## hexagonal InTaScC [P$\bar{6}$m2], neutral indium vacancy defect (next to 6 In and 6 Ta), 32-atom cell
PBE results
N(E) within ~0.4 eV of E$_{F}$: 0.497 states/eV per atom

## CuPt-ordered InP$_{0.5}$As$_{0.5}$ (11$\bar{2}$0), 10.6 Å film
revPBE results
calculated smallest valence-to-conduction band gap at the same k-point: 0.988 eV

## monoclinic MoNbSe$_{4}$ [Cm], two-dimensional crystal, 1 layer
r2SCAN+D3(BJ) results
N(E) within ~0.2 eV of E$_{F}$: 0.544 states/eV per atom

## rhombohedral NbTaNa$_{2}$O$_{6}$ [R3]
MACE-MPA-0 (machine-learned potential) results
shear sound speed (polycrystalline): 3.220 km/s
Debye temperature derived from elastic moduli: 461.2 K

## BN, C substituting for N in a sheet, 11.1% C
PBE results
E$_{vac}$ − E$_{CBM}$: 4.88 eV

## orthorhombic Ga$_{3}$PAs$_{2}$ (100) [Imm2], 3.9 Å film
r²SCAN results
E$_{vac}$ − E$_{CBM}$: 3.59 eV

## orthorhombic MoTiN [Imma]
SevenNet-l3i5 (machine-learned potential) results
G$_{Hill}$: 88.66 GPa
polycrystalline Young's modulus (Hill): 235.5 GPa
Voigt-Reuss-Hill Poisson ratio ν$_{VRH}$: 0.328
polycrystalline longitudinal elastic wave velocity v$_{l}$: 6.941 km/s
shear sound speed (polycrystalline): 3.511 km/s
Debye temperature derived from elastic moduli: 509.8 K

## HfVSe4 [P21/c], (001) surface, 6.0 Å film
PBEsol results
N(E) within ~0.2 eV of E$_{F}$: 0.374 states/eV per atom
spin polarisation in the vicinity of the Fermi level: 88.70 %
maximum atom-resolved spin moment: 0.917 μB

## TaNbC2 [P-6m2]
SevenNet-0 (machine-learned potential) results
atomic volume: 11.7 A^3/atom

## wurtzite AlAs [P63mc], (11-20) surface, 12.0 Å film
PBEsol results
surface energy per unit area: 0.74 J m⁻²

## monoclinic ordered Hf$_{0.5}$Zr$_{0.5}$O$_{2}$ (010) [P2$_{1}$/m], 7.1 Å film
PBE results
remark: doubtful: it includes the strain energy of another functional's geometry
surface energy per unit area: 1.01 J m⁻²

## HfZr2CN2 [P-3m1], (10-10) surface, 11.2 Å film
PBE results
remark: doubtful: it includes the strain energy of another functional's geometry
surface energy per unit area: 2.70 J m⁻²

## 3R-MoS$_{2}$, two-dimensional crystal, 5 layers
PBE+D3(BJ) results
remark: doubtful
E$_{vac}$ − E$_{CBM}$: 4.22 eV
measured: MoS2 (P63/mmc): electron affinity 4 eV

## monoclinic CrF$_{2}$ (010) [P2$_{1}$/c], 11.6 Å film
PBE results
net magnetic moment μ: 1.33 μB/atom

## monoclinic SnHfCd$_{2}$O$_{6}$ [Cm]
PBEsol results
electron band mass: 0.27 m0

## tetragonal Nb$_{2}$TiCN$_{2}$ [I4mm], neutral nitrogen vacancy defect (next to 2 Nb and 4 Ti), 30-atom cell, from the pure elements
PBE results
E$_{form}$: 2.00 eV